compound, space group, system, lab value, functional, remark, result
orthorhombic SiOS, Cmc2₁, -, -, r2SCAN+rVV10, -, total (electronic + ionic) dielectric constant 5.4
monoclinic GeSi₂O₆, P2₁/c, -, -, r²SCAN, -, total (electronic + ionic) dielectric constant 4.9
BaMgBiSb, P4/nmm, -, -, r2SCAN+rVV10, -, mean atomic volume 33.2 A^3/atom
AgInS2, R-3m, -, "AgInS2 (chalcopyrite, I-42d): band gap 1.9 eV (298 K, low-temperature form), density 5 g/cm³ (X-ray)", HSE06, -, calculated smallest valence-to-conduction band separation at the same k-point 1.04 eV; density 5.93 g/cm^3; energy relative to competing phases 92 meV/atom
Al2Te5, C2/m, -, -, "r2SCAN, averaged at 300 K", -, average effective mass of holes 0.46 m₀
cubic Ba₃SiO, Pm3̄m, -, -, r²SCAN, -, density 4.90 g/cm^3; energy relative to competing phases 37 meV/atom; cohesive energy per atom 4.09 eV per atom; D(EF) 0.02 per eV per atom
hexagonal CaMg₃Pd₂, P6/mmm, "wavelength: 532, thickness: 10", -, GGA-PBEsol, -, minimum plasma frequency over polarization directions 4.98 eV; ratio of the second-largest to the largest principal plasma energy 0.71; optical reflectivity at a wavelength of 532 nm 65 %; localised surface plasmon Q factor (−ε1/ε2) for 532 nm light 1.44; lightness L* 87; a* 2
Li2Dy3O(BO3)3, P1, -, -, HSE06, 4f levels left out, calculated electronic band gap 5.67 eV
hexagonal ThRh₃B₂, P6/mmm, -, -, r²SCAN, -, density 11.42 g/cm^3; cohesive energy per atom 6.53 eV per atom; D(EF) 0.32 per eV per atom
Y3Co2Ge3, Cmcm, -, -, r²SCAN, -, site magnetic moment (max.) 1.32 μ_B; magnetization 0.00 T; spin polarization ratio at the Fermi energy (absolute value) 0.0 %; energy by which FM order is favored over the best competing order -5 meV per magnetic atom
triclinic BiSb₃O₆, P1̄, -, -, HSE06, -, calculated smallest valence-to-conduction band separation at the same k-point 2.90 eV
orthorhombic Pd(NH₂)₂, Immm, -, -, optB86b-vdW, -, density 3.80 g/cm^3; energy relative to competing phases 107 meV/atom